DFT results

Calculations on Pt₂Ni₇Co₂ (C2/m, no. 12) with r2SCAN meta-GGA yield an avg. Bader charge (Co) of 0.17 e, an avg. Bader charge (Ni) of 0.11 e and an avg. Bader charge (Pt) of -0.56 e. Calculations on GaIr₆Ti₅ (Immm, no. 71) with r2SCAN meta-GGA yield an avg. Bader charge (Ti) of 1.54 e, an avg. Bader charge (Ir) of -1.39 e and an avg. Bader charge (Ga) of 0.63 e. Calculations on Cu₂CeP₂ (P3̄m1, no. 164) with r2SCAN meta-GGA yield an avg. Bader charge (Ce) of 1.63 e, an avg. Bader charge (Cu) of 0.27 e and an avg. Bader charge (P) of -1.08 e. With r2SCAN meta-GGA, we obtain for Ga₃Pd₄MgY₂ (P4̄m2, no. 115) an avg. Bader charge (Y) of 1.78 e, an avg. Bader charge (Mg) of 1.54 e, an avg. Bader charge (Pd) of -1.22 e and an avg. Bader charge (Ga) of -0.07 e. Calculations on Zn₆PtRh₅ (Cmmm, no. 65) with r2SCAN meta-GGA yield an avg. Bader charge (Rh) of -0.45 e, an avg. Bader charge (Pt) of -0.77 e and an avg. Bader charge (Zn) of 0.51 e. With r2SCAN meta-GGA, we obtain for Cs₃B₆H₁₂S₄Br (P6₃mc, no. 186) an avg. Bader charge (Cs) of 0.87 e, an avg. Bader charge (B) of 1.80 e, an avg. Bader charge (H) of -0.64 e, an avg. Bader charge (S) of -1.24 e and an avg. Bader charge (Br) of -0.83 e. Calculations on Zn₃AuIrNiZr₃ (P6̄, no. 174) with r2SCAN meta-GGA yield an avg. Bader charge (Zr) of 1.64 e, an avg. Bader charge (Ni) of -1.28 e, an avg. Bader charge (Ir) of -1.99 e, an avg. Bader charge (Au) of -1.29 e and an avg. Bader charge (Zn) of -0.12 e. With r2SCAN meta-GGA, we obtain for Zn₈AgY₃ (R3m, no. 160) an avg. Bader charge (Y) of 1.51 e, an avg. Bader charge (Ag) of -0.44 e and an avg. Bader charge (Zn) of -0.51 e. With r2SCAN+U, we obtain for NiCa₂PoO₆ (P2₁/c, no. 14) an avg. Bader charge (Ca) of 1.61 e, an avg. Bader charge (Ni) of 1.39 e, an avg. Bader charge (Po) of 2.93 e and an avg. Bader charge (O) of -1.26 e. With r2SCAN meta-GGA, we obtain for K₄Nb₈SiO₃₄P₄ (P4̄m2, no. 115) an avg. Bader charge (K) of 0.90 e, an avg. Bader charge (Nb) of 2.95 e, an avg. Bader charge (Si) of 3.31 e, an avg. Bader charge (P) of 3.90 e and an avg. Bader charge (O) of -1.36 e. Calculations on LiY2Ir (Fm-3m) with r2SCAN meta-GGA yield an avg. Bader charge (Li) of 0.81 e, an avg. Bader charge (Y) of 1.40 e and an avg. Bader charge (Ir) of -3.60 e. Calculations on Ti3P-type La₃Ge with r2SCAN meta-GGA yield an avg. Bader charge (La) of 0.66 e and an avg. Bader charge (Ge) of -1.97 e. Calculations on Ga₃In₄PdBa₂ (P4̄m2, no. 115) with r2SCAN meta-GGA yield an avg. Bader charge (Ba) of 1.25 e, an avg. Bader charge (Pd) of -0.80 e, an avg. Bader charge (In) of -0.09 e and an avg. Bader charge (Ga) of -0.45 e. With r2SCAN meta-GGA, we obtain for jeremejevite (Al₆B₅O₁₅F₃) an avg. Bader charge (Al) of 2.61 e, an avg. Bader charge (B) of 2.43 e, an avg. Bader charge (O) of -1.67 e and an avg. Bader charge (F) of -0.90 e. With r2SCAN meta-GGA, we obtain for HfGaS (P4/nmm, no. 129) an avg. Bader charge (Ga) of -0.54 e, an avg. Bader charge (Hf) of 1.81 e and an avg. Bader charge (S) of -1.27 e. Calculations on Al₈FeMg₃Si₁₀O₃₆ (C2, no. 5) with r2SCAN+U yield an avg. Bader charge (Mg) of 1.78 e, an avg. Bader charge (Fe) of 1.52 e, an avg. Bader charge (Al) of 2.58 e, an avg. Bader charge (Si) of 3.35 e and an avg. Bader charge (O) of -1.69 e. With r2SCAN+rVV10, we obtain for In₂CoSe₄ (I4̄, no. 82) an avg. Bader charge (Co) of 0.79 e, an avg. Bader charge (In) of 1.11 e and an avg. Bader charge (Se) of -0.75 e. With r2SCAN+rVV10, we obtain for GaNaCs₂Cl₆ (P3̄m1, no. 164) an avg. Bader charge (Cs) of 0.88 e, an avg. Bader charge (Na) of 0.87 e, an avg. Bader charge (Ga) of 1.68 e and an avg. Bader charge (Cl) of -0.72 e. Calculations on CaYPt2 (P4/mmm) with r2SCAN meta-GGA yield an avg. Bader charge (Ca) of 1.38 e, an avg. Bader charge (Y) of 1.76 e and an avg. Bader charge (Pt) of -1.57 e. Calculations on C₁₄H₉Cl₂NO₅ (P1̄, no. 2) with r2SCAN+rVV10 yield an avg. Bader charge (C) of 0.27 e, an avg. Bader charge (H) of 0.10 e, an avg. Bader charge (O) of -0.91 e, an avg. Bader charge (N) of 0.34 e and an avg. Bader charge (Cl) of -0.23 e. Calculations on AgBa₂Si₃ (Fddd, no. 70) with r2SCAN meta-GGA yield an avg. Bader charge (Ba) of 1.24 e, an avg. Bader charge (Ag) of -0.51 e and an avg. Bader charge (Si) of -0.66 e. Calculations on C₁₃H₁₁NO₅S (P1̄, no. 2) with r2SCAN+rVV10 yield an avg. Bader charge (C) of 0.40 e, an avg. Bader charge (H) of 0.09 e, an avg. Bader charge (O) of -1.11 e, an avg. Bader charge (N) of -0.74 e and an avg. Bader charge (S) of 0.08 e. With r2SCAN+U, we obtain for CeCaNaBr₆ (P3̄1c, no. 163) an avg. Bader charge (Na) of 0.90 e, an avg. Bader charge (Ca) of 1.57 e, an avg. Bader charge (Ce) of 2.00 e and an avg. Bader charge (Br) of -0.74 e. With r2SCAN meta-GGA, we obtain for FeNa₃S₃ (P2₁/c, no. 14) an avg. Bader charge (Na) of 0.86 e, an avg. Bader charge (Fe) of 1.13 e and an avg. Bader charge (S) of -1.24 e.